Simulation summary

With GGA-PBEsol, we obtain for Au substituting for Pd (site 2 of 3) in Ba2Pd4ZnAs3 [P-4m2] (1 in 16) a substitution energy E_sub of 0.44 eV.
Calculations on Fe substituting for Co in CuCoSnS4 [Imma] (1 in 4) with r²SCAN+rVV10 (remark: doubtful: it includes the strain energy of another functional's geometry) yield a substitution energy E_sub of 0.53 eV.
Calculations on a titanium-on-tin substitution in stannite SnHgCu2S4 (on 1 of 4 sublattice sites) with r²SCAN+SOC yield a substitution energy E_sub of -2.66 eV.
With SCAN+rVV10, we obtain for a mercury-on-gallium substitution in GaIr6Ru [P4/mmm, no. 123] (on 1 of 4 sublattice sites) (remark: doubtful: it includes the strain energy of another functional's geometry) a substitution energy E_sub of 2.97 eV.
Calculations on a bismuth-on-tin substitution (5-fold site) in Sn2AuNiLa [Cmme, no. 67] (on 1 of 12 sublattice sites) with r2SCAN meta-GGA yield a substitution energy E_sub of 0.40 eV.
With GGA-PBEsol, we obtain for Sn substituting for Si in HfNi4Si2 [P42/mnm] (1 in 8) a substitution energy E_sub of 2.02 eV.
Calculations on Zn substituting for Hg (site 2 of 2) in CdHgTe2 [P3m1] (1 in 8) with GGA-PBEsol yield a substitution energy E_sub of -0.41 eV.
Calculations on P substituting for S (next to 4 Cd) in CdHgSSe [P3m1] (1 in 9) with PET-OMat-S+D3(BJ) (machine-learned potential) yield a substitution energy E_sub of 2.16 eV.
With r²SCAN+SOC, we obtain for a lead-on-gallium substitution in GaPt5P [P4/mmm, no. 123] (on 1 of 4 sublattice sites) (remark: doubtful: it includes the strain energy of another functional's geometry) a substitution energy E_sub of 1.93 eV.
Calculations on a palladium-on-cobalt substitution (site 2 of 2) in Al6Ni3Co2Rh [Amm2, no. 38] (on 1 of 4 sublattice sites) with WC (remark: doubtful: it includes the strain energy of another functional's geometry) yield a substitution energy E_sub of -0.23 eV.
Calculations on a cadmium-on-magnesium substitution in Au2YMg [P63/mmc, no. 194] (on 1 of 8 sublattice sites) with HSE06 hybrid DFT yield a substitution energy E_sub of 0.38 eV.
Calculations on a sulfur-on-phosphorus substitution (site 1 of 2) in AlB3P2As2 [P3m1, no. 156] (on 1 of 8 sublattice sites) with r2SCAN meta-GGA yield a substitution energy E_sub of 1.56 eV.
With GGA-PBEsol, we obtain for an iron-on-manganese substitution in MnYbSb2 [P4/nmm, no. 129] (on 1 of 8 sublattice sites) a substitution energy E_sub of 0.24 eV.
Calculations on Fe substituting for Rh in TaRhCu4 [F-43m] (1 in 4) with r2SCAN meta-GGA yield a substitution energy E_sub of 1.69 eV.
Calculations on an yttrium-on-barium substitution in Al7ZnBa2 [P-4m2, no. 115] (on 1 of 8 sublattice sites) with r²SCAN+D3(BJ)+SOC yield a substitution energy E_sub of 0.03 eV.
Calculations on Sb substituting for S in Ti2S3 [R-3] (1 in 18) with GGA-PBEsol yield a substitution energy E_sub of 2.51 eV.
Calculations on a magnesium-on-scandium substitution in Ru4Zr3Sc [R-3m, no. 166] (on 1 of 4 sublattice sites) with r2SCAN meta-GGA yield a substitution energy E_sub of 1.14 eV.
Calculations on Ga substituting for Si in Cu5Si2S7 [P1] (1 in 4) with HSE06 hybrid DFT yield a substitution energy E_sub of 0.59 eV.
Calculations on Cd substituting for In in Ti2Pd2InSb [Fdd2] (1 in 4) with HSE06 hybrid DFT (remark: doubtful: it includes the strain energy of another functional's geometry) yield a substitution energy E_sub of 1.35 eV.
Calculations on Cl substituting for N in Hf3ZrCN3 [Pm-3m] (1 in 12) with MS-B86bl yield a substitution energy E_sub of 4.49 eV.
Calculations on a vanadium-on-hafnium substitution in Hf2CSn [R-3m, no. 166] (on 1 of 14 sublattice sites) with MS1 (remark: doubtful: it includes the strain energy of another functional's geometry) yield a substitution energy E_sub of 1.23 eV.
With GGA-PBEsol, we obtain for a niobium-on-hafnium substitution in IrHfCa [P4/nmm, no. 129] (on 1 of 8 sublattice sites) a substitution energy E_sub of 0.78 eV.
With MS0, we obtain for a hafnium-on-indium substitution (6-fold site) in In3Se4 [R-3m, no. 166] (on 1 of 12 sublattice sites) (remark: doubtful: it includes the strain energy of another functional's geometry) a substitution energy E_sub of -0.99 eV.
Calculations on a sulfur-on-oxygen substitution (5-fold site) in perovskite SnSrO3 [Pnma, no. 62] (on 1 of 24 sublattice sites) with r2SCAN meta-GGA yield a substitution energy E_sub of 3.89 eV.